First-principles data

Task: estimate the DFT (r2SCAN) result for N on O's site in a stack of amorphous HfO2 between Ti3AlC(001) electrodes (1.6 Å from the terminating plane of the electrode at interface 1, local bonding 1 Al + 2 Hf, density per area 7.2×10¹³ cm⁻²) (remark: one site in one model).
Answer: Bader electron transfer from the defect to the electrode -0.39, nearest-neighbor distance of the N atom, to Al 1.84 angstrom and Bader effective charge of the N atom (negative = electrons gained) -1.97 e

Q: What does LAK give for Cl at O's lattice site in an m-HfO2(001) stack between TaN(001) electrodes (2.2 Å from the terminating plane of the electrode at interface 1, local bonding 2 Hf + 1 Ta, density per area 7.5×10¹³ cm⁻²) (remark: one site in one model)?
A: The Bader electron transfer from the defect to the electrode is 0.24 and the Bader effective charge of the Cl atom (negative = electrons gained) is -0.79 e.

Task: estimate the DFT (PBEsol) result for the N_O substitution in the TiN(001)/amorphous Ta2O5/TiN(001) sandwich containing 5.2 extra O per nm² (2.0 Å from the terminating plane of the electrode at interface 1, local bonding 1 Ta + 1 Ti, density per area 8.6×10¹³ cm⁻²) (remark: one site in one model).
Answer: Bader electron transfer from the defect to the electrode -0.18 and Bader effective charge of the N atom (negative = electrons gained) -1.22 e

Task: estimate the DFT (r2SCAN) result for interstitial N in an W(110)-electroded amorphous HfO2 stack with an areal O excess of 6.2 nm⁻² (1.3 Å from the outermost atomic plane of the electrode at interface 1, 8.8×10¹³ cm⁻²) (remark: one site in one model).
Answer: Bader electron transfer from the defect to the electrode -1.33, nearest-neighbor distance of the N atom, to W 2.07 angstrom and Bader effective charge of the N atom (negative = electrons gained) -1.64 e

Q: What does DFT (PBEsol) give for interstitial O in a stack of orthorhombic Hf0.5Zr0.5O2 between TiN(111) electrodes with 5.6 more O per nm² (1.2 Å from the outermost atomic plane of the electrode at interface 1, 6.3×10¹³ cm⁻²) (remark: one site in one model; the defect moves or rebonds away from this site)?
A: The Bader electron transfer from the defect to the electrode is -0.01 and the Bader effective charge of the O atom (negative = electrons gained) is -1.32 e.

Task: estimate the DFT (PBEsol) result for the H_O substitutional defect in the TiN(111)/m-HfO2(001)/TiN(111) heterostructure (2.0 Å from the terminating plane of the electrode at interface 1, local bonding 2 Hf + 1 Ti, density per area 6.3×10¹³ cm⁻²) (remark: one site in one model).
Answer: Bader electron transfer from the defect to the electrode 0.13 and Bader effective charge of the H atom (negative = electrons gained) -0.68 e

Q: What does LAK give for W on Zr's site in a stack of orthorhombic Hf0.5Zr0.5O2 between W(001) electrodes with 6.0 more O per nm² (2.6 Å from the electrode's outer plane at interface 1, at a site bonded to 7 O, 7.5×10¹³ per cm²) (remark: one site in one model)?
A: The Bader electron transfer from the defect to the electrode is 0.19 and the Bader effective charge of the W atom (negative = electrons gained) is 2.47 e.

Task: estimate the hybrid DFT (HSE06) result for oxygen vacancy in Mo(110)/amorphous Al2O3/Mo(110) capacitor stack (N = 8.9×10¹³ cm⁻², a-Al2O3 site coordinated to 3 Al, 8.9 Å from the electrode's outermost plane at interface 1) (remark: one site in one model; unstable Bader basins).
Answer: Bader electron transfer from the defect to the electrode -0.05

Task: estimate the hybrid DFT (HSE06) result for oxygen vacancy defect in an amorphous ZrO2 capacitor with top and bottom TiN(001) electrodes and 5.2 more oxygen atoms per nm² (N = 8.6×10¹³ cm⁻², a-ZrO2 site coordinated to 3 Zr, 3.9 Å from the electrode's outermost plane at interface 2) (remark: one site in one model; the defect moves or rebonds away from this site; includes another atom's leaving its site).
Answer: Bader electron transfer from the defect to the electrode 0.71 and closest Zr-Zr approach across the vacancy 3.46 angstrom

Q: What does DFT (r2SCAN) give for H in place of O in a stack of (010) monoclinic HfO2 between (111) Pt electrodes (1.7 Å from the terminating plane of the electrode at interface 1, local bonding 2 Hf + 1 Pt, density per area 9.4×10¹³ cm⁻²) (remark: one site in one model)?
A: The Bader electron transfer from the defect to the electrode is 0.70, the nearest-neighbor distance of the H atom, to Pt is 1.58 angstrom and the Bader effective charge of the H atom (negative = electrons gained) is -0.19 e.

Q: What does LAK give for La in place of Al in the a-Al2O3 stack between W(110) electrodes, with an added 6.2 O/nm² (2.9 Å from the electrode's outer plane at interface 1, at a site bonded to 4 O, 8.8×10¹³ per cm²) (remark: one site in one model)?
A: The Bader electron transfer from the defect to the electrode is 0.22 and the Bader effective charge of the La atom (negative = electrons gained) is 2.14 e.

Task: estimate the DFT (r2SCAN) result for La in place of Si in the a-SiO2 stack between W(110) electrodes, with an added 1.8 O/nm² (3.0 Å from the electrode's outer plane at interface 1, at a site bonded to 4 O, 8.8×10¹³ per cm²) (remark: one site in one model; the defect moves or rebonds away from this site; includes another atom's leaving its site).
Answer: Bader electron transfer from the defect to the electrode -0.41, nearest-neighbor distance of the La atom, to O 2.2 angstrom and Bader effective charge of the La atom (negative = electrons gained) 2.14 e

Task: estimate the DFT (PBEsol) result for O interstitial in an amorphous Al2O3 stack between TaN(001) electrodes with 4.8 nm⁻² excess O (2.0 Å from the outermost atomic plane of the electrode at interface 2, 8.0×10¹³ cm⁻²) (remark: one site in one model; the defect moves or rebonds away from this site).
Answer: Bader electron transfer from the defect to the electrode -0.73 and Bader effective charge of the O atom (negative = electrons gained) -1.14 e

Q: What does LAK give for N substituting for O in a stack of monoclinic HfO2(010) sandwiched between Mo(110) electrodes with 5.6 extra O atoms/nm² (3-fold Hf-coordinated site in m-HfO2, 4.5 Å from the electrode's outermost plane at interface 1, 9.4×10¹³ cm⁻²) (remark: one site in one model)?
A: The Bader electron transfer from the defect to the electrode is -0.39 and the Bader effective charge of the N atom (negative = electrons gained) is -1.73 e.

Task: estimate the DFT (PBEsol) result for Mo on Si's site in a stack of amorphous SiO2 between Mo(110) electrodes with 1.8 more O per nm² (2.4 Å from the electrode's outer plane at interface 1, at a site bonded to 4 O, 8.9×10¹³ per cm²) (remark: one site in one model; includes another atom's leaving its site).
Answer: Bader electron transfer from the defect to the electrode -0.72 and Bader effective charge of the Mo atom (negative = electrons gained) 1.21 e

Task: estimate the LAK result for Si on Hf's site in a stack of amorphous HfO2 and amorphous SiO2 between TiN(001) electrodes with 1.7 more O per nm² (3.4 Å from the electrode's outer plane at interface 1 (with the amorphous HfO2), in the amorphous HfO2, at a site bonded to 1 N + 6 O, 8.6×10¹³ per cm²) (remark: one site in one model).
Answer: Bader electron transfer from the defect to the electrode -0.02 and Bader effective charge of the Si atom (negative = electrons gained) 3.33 e

Task: estimate the LAK result for N on O's site in a stack of amorphous Al2O3 between TiN(001) electrodes (2.1 Å from the terminating plane of the electrode at interface 1, local bonding 3 Al + 1 Ti, density per area 8.6×10¹³ cm⁻²) (remark: one site in one model).
Answer: Bader electron transfer from the defect to the electrode -0.56 and Bader effective charge of the N atom (negative = electrons gained) -2.29 e

Task: estimate the DFT (PBEsol) result for interstitial N in a stack of amorphous Al2O3 between Ru(0001) electrodes (1.1 Å from the electrode's outer plane at interface 1, 10.5×10¹³ per cm²) (remark: one site in one model).
Answer: Bader electron transfer from the defect to the electrode -0.78 and Bader effective charge of the N atom (negative = electrons gained) -0.87 e

Q: What does DFT (r2SCAN) give for F on O's site in a stack of amorphous SiO2 between Pt(111) electrodes (2.2 Å from the electrode's outer plane at interface 1, at a site bonded to 2 Pt + 1 Si, 9.9×10¹³ per cm²) (remark: one site in one model)?
A: The Bader electron transfer from the defect to the electrode is 0.43, the nearest-neighbor distance of the F atom, to Si is 1.58 angstrom and the Bader effective charge of the F atom (negative = electrons gained) is -0.88 e.